Computed values

Calculations on a P–Mg defect pair (P_C–Mg_Si) in 4H-SiC (P63mc, #186) (4H polytype, charge 0, spin 1/2, on the quasi-cubic site of C and the quasi-cubic site of Si, about Cs symmetry, nucleus: Si with 4 C at 1.85 to 1.89 Å, 1.85 Å from the atom with the most spin, mean of 2 alike) with hybrid DFT (HSE06) (remark: the isotropic part lacks core polarization) yield an isotropic ²⁹Si hyperfine coupling a of 29.6 MHz and an axial ²⁹Si hyperfine coupling b (A∥ = a + 2b) of -0.36 MHz.
With DD-PBE0 on HSE06 geometries, we obtain for Mn at the Si position in zinc-blende SiGe (F-43m, #216) (an ordered alloy, charge 0, spin 3/2, about C3v symmetry, nucleus: Si with 4 Ge at 2.38 to 2.40 Å, 3.92 Å from the atom with the most spin, mean of 3 alike) (remark: may be spin-contaminated; sensitive to the k-mesh; the isotropic part lacks core polarization) an isotropic ²⁹Si hyperfine coupling a of -5.08 MHz and an axial ²⁹Si hyperfine coupling b (A∥ = a + 2b) of -0.28 MHz.
Calculations on Cl at an interstitial site in diamond cubic Si (Fd-3m, #227) (charge 0, spin 1/2, about C2 symmetry, nucleus: Si with 1 Cl at 2.17 Å and 3 Si at 2.31 to 2.37 Å, with the most spin, mean of 2 alike) with PBEsol on HSE06 geometries (remark: the cell is far too small for this state; sensitive to the k-mesh; the isotropic part lacks core polarization) yield an isotropic ²⁹Si hyperfine coupling a of -62.5 MHz and an axial ²⁹Si hyperfine coupling b (A∥ = a + 2b) of -4.54 MHz.
Calculations on Ga on Si's site next to P on Si's site in alpha-quartz SiO2 (P3221) (charge +1, spin 1/2, about C1 symmetry, nucleus: Si with 4 O at 1.60 to 1.64 Å, 3.87 Å from the atom with the most spin) with hybrid DFT (HSE06) (remark: HSE06, which gave the structure, may spread the hole too far; the isotropic part lacks core polarization) yield an isotropic ²⁹Si hyperfine coupling a of 3.69 MHz and an axial ²⁹Si hyperfine coupling b (A∥ = a + 2b) of -0.52 MHz.
Calculations on Ag on Si's site in β-Si3N4 (P63/m) (charge -2, spin 1/2, about Cs symmetry, nucleus: Si with 4 N at 1.66 to 1.75 Å, 3.13 Å from the atom with the most spin) with DD-PBE0 on HSE06 geometries (remark: the isotropic part lacks core polarization) yield an isotropic ²⁹Si hyperfine coupling a of 13.1 MHz and an axial ²⁹Si hyperfine coupling b (A∥ = a + 2b) of -1.36 MHz.
Calculations on a Si–Ge defect pair (Si_La–Ge_La) in hexagonal La2O3 (charge +1, spin 1/2, about C1 symmetry, nucleus: Si with 4 O at 1.64 to 1.67 Å and 2 La at 3.24 to 3.25 Å, part of the defect, 3.73 Å from the atom with the most spin) with hybrid DFT (HSE06) (remark: this charge is never the stable one; the isotropic part lacks core polarization) yield an isotropic ²⁹Si hyperfine coupling a of -0.29 MHz and an axial ²⁹Si hyperfine coupling b (A∥ = a + 2b) of -0.35 MHz.
Calculations on a vacancy–Si defect pair (V_O–Si_Hf) in o-HfO2 (Pca21, #29) (charge -3, spin 1/2, on the O site with 3 Hf at a mean 2.10 Å, about C1 symmetry, nucleus: Si with 2 O at 1.76 to 1.79 Å and 2 Hf at 2.59 to 2.83 Å, part of the defect and with the most spin) with r2SCAN on HSE06 geometries (remark: the electron may be partly the host's own; the isotropic part lacks core polarization) yield an isotropic ²⁹Si hyperfine coupling a of -225 MHz and an axial ²⁹Si hyperfine coupling b (A∥ = a + 2b) of -26.9 MHz.
With r2SCAN on HSE06 geometries, we obtain for a P–N defect pair (P_Si–N_O) in tetragonal ZrSiO4 (I41/amd, #141) (charge -1, spin 1/2, about C1 symmetry, nucleus: Si with 4 O at 1.61 to 1.63 Å, 3.68 Å from the atom with the most spin) (remark: this charge is never the stable one; the isotropic part lacks core polarization) an isotropic ²⁹Si hyperfine coupling a of -0.72 MHz and an axial ²⁹Si hyperfine coupling b (A∥ = a + 2b) of -0.59 MHz.
Calculations on a Ti–Al defect pair (Ti_Hf–Al_Si) in zircon-type HfSiO4 (charge 0, spin 1/2, about Cs symmetry, nucleus: Si with 4 O at 1.63 Å, 3.19 Å from the atom with the most spin) with hybrid DFT (HSE06) (remark: the isotropic part lacks core polarization) yield an isotropic ²⁹Si hyperfine coupling a of 2.09 MHz and an axial ²⁹Si hyperfine coupling b (A∥ = a + 2b) of -0.35 MHz.